{"formula": "triclinic InVBF₆", "sg": "P1, no. 1", "xc": "r2SCAN+U+rVV10", "formation energy [eV per atom]": -2.67}
{"formula": "tetragonal Mg₂SiSe₄", "sg": "I-42m, no. 121", "xc": "r2SCAN+rVV10", "electrons per atom (filled shells, Si 3p)": 2.3, "electrons per atom (filled shells, Se 4p)": 4.9, "band centre from the valence band top (filled shells, Se 4p) [eV]": -1.81}
{"formula": "Mg4VN4", "sg": "P-1", "xc": "r²SCAN", "mean electron effective mass [electron masses]": 3.30}
{"formula": "cubic SnCdCs₂I₆", "sg": "Fm-3m, no. 225", "xc": "r2SCAN + spin-orbit coupling", "valence spin splitting [meV]": 0.00, "valence spin splitting coefficient α [eV Å]": 0.00, "conduction spin splitting [meV]": 0.00, "conduction spin splitting coefficient α [eV Å]": 0.00}